DFT results

Crystal & Space group & Case & Method & Remark & Result & expt. \\
\hline
Pd5AuIn6(001) surface & P2/m & 7.0 Å slab & HSEsol & - & calculated energy gap 0.00 eV & - \\
AgCuHgGeSe4 & I-4 & neutral Ag-on-Ge antisite, 32-atom cell, from the pure elements & r2SCAN & - & ΔEf 1.70 eV & - \\
Pb4SnS4Se(010) surface & Cm & 6.3 Å slab & r2SCAN & - & electron affinity 3.75 eV & - \\
HfZr2NbN4 & R-3m & C_{N} (next to 3 Hf and 3 Zr), 25% C-doped & r²SCAN+SOC & - & mean density of states in a window of roughly ±0.4 eV centred on EF 0.291 states/eV per atom & - \\
NiCuZnAl & P4mm & neutral Cu_{Zn}, calculated in a cell of 32 atoms & WC & - & mean density of states in a window of roughly ±0.4 eV centred on EF 0.357 states/eV per atom & - \\
Sc4AuGa3 & P4/mmm & neutral Au_{Ga} (site 1 of 2), 32-atom simulation cell, with respect to the elemental phases & OFR2 & doubtful: it includes the strain energy of another functional's geometry & ΔEf -0.52 eV & - \\
Ge2Si3C5 & P1 & Ga_{Ge} (next to 1 C), substitution level 1/8 & PBEsol & - & mean density of states in a window of roughly ±0.4 eV centred on EF 0.092 states/eV per atom & - \\
Hf6NiTe2 & P31m & Br substituting for Te, 1 in 6 & HSE06 & - & mean density of states in a window of roughly ±0.4 eV centred on EF 0.517 states/eV per atom & - \\
Ba3AgSb2O9 & P-3m1 & neutral H_{i}, 45-atom simulation cell, with respect to the elemental phases & AM05 & doubtful: it includes the strain energy of another functional's geometry & ΔEf -1.00 eV & - \\
Ti3RhCo5Ir3 & P2/m & - & HSE06 & - & calculated energy gap 0.00 eV & - \\
TiNbSn4 & I4/mcm & Hf_{Nb}, substitution level 1/4 & PBEsol & - & mean density of states in a window of roughly ±0.4 eV centred on EF 0.727 states/eV per atom & - \\
Ba2MgZn3Si4 & P-4m2 & - & PBEsol & - & ΔEf -0.32 eV atom⁻¹ & - \\
Hf5ZrRu6 & Cmmm & (010) surface, 6.8 Å film & PBEsol & - & surface energy σ 2.59 J m-2 & - \\
VPt3 & Pm-3m & - & PBEsol+DMFT & - & maximum long-time d-shell magnetic moment in the paramagnetic phase 1.345 Bohr magnetons; max. d-shell μ_inst 2.215 Bohr magnetons & - \\
Y2Fe2CSn2 & C2/m & (010) surface, 6.1 Å film & PBEsol & - & mean density of states in a window of roughly ±0.2 eV centred on EF 0.881 states/eV per atom; DOS spin polarization near EF 1.74 %; maximum atom-resolved spin moment 1.439 Bohr magnetons & - \\
SrCaIr2Si2 & P4mm & neutral V_{Si} (site 1 of 2), 24-atom simulation cell, with respect to the elemental phases & HSE06 & doubtful: it includes the strain energy of another functional's geometry & ΔEf 3.20 eV & - \\
YSc2GaN4 & R3m & neutral Y_{Ga} (site 2 of 2), calculated in a cell of 48 atoms & r²SCAN0 & - & calculated widest gap in the density of states around EF 2.156 eV; calculated HOMO-LUMO energy gap ΔEHL 2.156 eV & - \\
TiTaMoAl & P4mm & (110) surface, 11.5 Å film & GAM & - & mean density of states in a window of roughly ±0.2 eV centred on EF 0.787 states/eV per atom & - \\
Sc6In2O & Fm-3m & Pb_{In}, substitution level 1/8 & vdW-DF3-opt1 & doubtful: it includes the strain energy of another functional's geometry & substitution energy 0.15 eV & - \\
SbSe2 & - & S substituting for Se (3-fold site) in a sheet, 1 in 48 & r2SCAN & - & ionisation energy 5.24 eV & - \\
Ni2Zn2Ge(10-10) surface & P-3m1 & 3.4 Å slab & PBEsol & - & surface energy σ 1.85 J m-2 & - \\
cadmium monosulfide (CdS) & P42/mnm & (100) facet, 10.6 Å slab & r2SCAN & - & calculated energy gap 1.96 eV & bulk CdS (P63mc): band gap 2.4 eV (bulk) \\
PdCuAsO & P4/nmm & neutral Pd vacancy, 32-atom cell & WC & - & mean density of states in a window of roughly ±0.4 eV centred on EF 0.429 states/eV per atom & - \\
Cd2SnPbAs2Sb2 & C2 & - & PET-MAD-S 1.6 (machine-learned potential) & - & volume 32.2 Å^3/atom & - \\